compound	symmetry	system	theory	remark	result
InGaZnO4 (R3m) with F on 2.78% of the O sites (1.4×10²¹ cm⁻³)	-	crystal with Ga and Zn in separate layers, periodic array of neutral dopants, site beside 1 Ga and 3 Zn, at the undoped r2SCAN lattice, site symmetry m, no spin-orbit coupling	r2SCAN	the same calculation in HSE06 missed its lab check; another form is close in energy, and other methods may prefer it	EF relative to the VB edge 3.106 eV; shift of the absorption edge to higher energy 1.370 eV; electron conductivity effective mass 0.467 m₀; unscreened free-carrier plasma energy 2.01 eV
aqueous equilibrium [TiO2Cl(OH)]²⁻ + Cl⁻ + H⁺ ⇌ [TiOCl2(OH)2]²⁻	-	-	DLPNO-CCSD(T)/CBS//B3LYP-D4 plus ωB97M-V/SMD solvation with no outer waters and a literature proton hydration energy	not checked against measurements, and ωB97M-V/SMD's mean absolute error on binding constants is 8.1 log units	log K at 25 °C 19.0
InGaZnO4 quenched into the amorphous state at 3 K ps⁻¹	-	In atom (bonded to 6 O; 3.96 Å from the defect) at interstitial H (charge -1; as H on metal; nearest metals Ga at 1.6 Å, Zn at 1.8 Å, Zn at 2.5 Å, Ga at 2.6 Å and Zn at 2.7 Å)	LAK on r2SCAN geometries	such values missed their lab check, which had only other elements; a learned potential made the glass; usually not the lowest form at this charge	indium-115 quadrupolar coupling C_Q -440 MHz
β-Si3N4(0001) with 6.0 OH/nm² and 6.0 NH/nm²	-	reaction Ru(tmm)(CO)3 → Ru(tmm)(CO)2* + CO (Ru(tmm)(CO)3 = tricarbonyl(trimethylenemethane)ruthenium) at a full inhibitor layer of (dimethylamino)trimethylsilane (bound by SiMe3(NMe2) + H* → SiC3H9* + C2H7N; 2.0 per nm²), surface cell area 1.50 nm², p = 10 Pa	transition-state theory on HSE06-D3(BJ)//r2SCAN+rVV10	not checked against measurements; a higher saddle may lie on the way; an unconfirmed saddle; the slab has a lower form; with estimated vibrations	Arrhenius activation energy at 250 °C, relative to the adsorbed state 2.97 eV; decadic logarithm of the rate coefficient in s⁻¹ for reaction out of the adsorbed state at 250 °C -15.0; log kb (base 10, backward reaction, s⁻¹) at 250 °C 8.2; log10 of the reaction probability per surface collision at 250 °C -29.2
the gas-phase dissociative ionization e⁻ + GeMeI → GeI + CH3⁺ + 2 e⁻	-	-	ωB97M-V//ωB97X-D3(BJ)	not checked against measurements	thermochemical threshold at 0 K 12.36 eV
Al substituting for Ti at the coincidence interface of C54 TiSi2(001) with two sheets of graphene	-	one solute atom per 0.59 nm², matched at 1:4 surface cells, rotated by 0.1°, graphene strained by -2.8% and -3.4%, with a the shortest axis and c the longest	r2SCAN+rVV10	not checked against measurements; an idealized interface, with no sites tried inside the graphene	substitutional-solute segregation energy to the TiSi2 fracture surface from bulk TiSi2 (negative for favorable segregation) -2.36 eV
alpha-quartz SiO2	P3221, no. 154	Hf–vacancy complex (Hf_Si–v_O), charge +1, spin 1/2, about C1 symmetry, nucleus: O with 1 Si at 1.62 Å and 1 Hf at 1.88 Å, 4.02 Å from the atom with the most spin	DD-PBE0 on HSE06 geometries	this charge is never the stable one	isotropic ¹⁷O hyperfine constant A_iso -2.91 MHz; ¹⁷O dipolar hyperfine coupling T (A∥ = a_iso + 2T) -0.50 MHz; nuclear quadrupole coupling constant of ¹⁷O -3.22 MHz; spin-up minus spin-down electron count in the atom's Voronoi cell 0.002 electrons
gas-phase dissociative ionization e⁻ + SiI(OMe)3 → Si(OMe)3 + I⁺ + 2 e⁻	-	-	r2SCAN-D4//ωB97X-D3(BJ)	not checked against measurements	thermochemical threshold at 0 K 13.87 eV
H_i (intralayer) in free-standing monolayer 2H-MoSe2	-	-	dielectric-dependent range-separated hybrid r2SCAN	-	thermodynamically stable charge state with the Fermi level at mid-gap 1 e; maximum stable defect charge q_max 1 e; minimum stable defect charge q_min -1 e
substitutional Sb on the Si sublattice at the (211) twin boundary in C11b WSi2	-	one impurity atom per 0.85 nm²	PBEsol	not checked against measurements	effect of solute on work of separation, per solute atom, Rice-Wang (positive = cohesion-enhancing, negative = embrittling), ground-state solute site on either fracture surface -1.98 eV
gas-phase reaction TeH(OSiMe3) → Te + SiMe3(OH)	-	-	CCSD(T)//PBE0-D3(BJ)	not checked against measurements; the products need a change of spin	one-step enthalpic barrier at 298 K 163.9 kJ mol⁻¹
Si–O bond cleavage in the silicon oxynitride cluster model SiF3-OSi(NH2)3 by HF in aqueous solution	-	3 extra explicit H2O, [etchant] = 1 M, associative alternative to the lowest pathway found	ωB97M-V/SMD//B3LYP-D4	this method missed its lab check	ΔG‡ at 25 °C (maximum rise in G from the reactants or any prior minimum) 35.2 kJ mol⁻¹
hydrogen-terminated germanium (100)-(2×1) with one hydrogen atom at each end of every dimer	-	band of the symmetric C-H stretch of CH3 bonded to N (mixed with the C-H stretch of CH2 bonded to C and N; the higher in wavenumber of 2 such; one mode per cell) at the reacting site after the step Ge-H* + Hf(NEtMe)4 → Ge-Hf(NEtMe)3* + HNEtMe, 1.3 nm² supercell	rev-vdW-DF2	not checked against measurements; the product may have lower forms	integrated IR absorption intensity per cell, polarised along the surface normal 0.5 km/mol
gas-phase dissociative ionization e⁻ + Sc(MeCp) → Sc⁺ + MeCp + 2 e⁻	-	-	PBE0-D3(BJ)//ωB97X-D3(BJ)	not checked against measurements	thermochemical threshold at 0 K 10.00 eV
a-In–Ga–Zn–O with cation ratio In:Ga:Zn = 3:1:2	-	In atom (bonded to 5 O; 2.65 Å from the defect) at interstitial H (charge -1; as a hydroxyl; nearest metals In at 2.6 Å, In at 2.7 Å, In at 3.0 Å, In at 3.0 Å and In at 3.1 Å)	HSE06 on r2SCAN geometries	such values missed their lab check, which had only other elements; a learned potential made the glass; the structure isn't a minimum in HSE06; it may ionize in a larger cell; metals trap two of the electrons, and in HSE06 such forms are almost never as stable as charge +1; includes a lasting rearrangement of the glass	indium-115 quadrupolar coupling C_Q 206 MHz
a rearranged form of amorphous Al2O3 with F, after replacing 1.8 O per nm² by 2 F each	-	1.11 nm² cell	rev-vdW-DF2//r2SCAN+rVV10	a rebuilt layer, which a real surface needn't reach; one patch of a glass that a learned potential made	vacuum level shift relative to the unmodified surface, referenced to the electrostatic potential deep in the slab 0.37 eV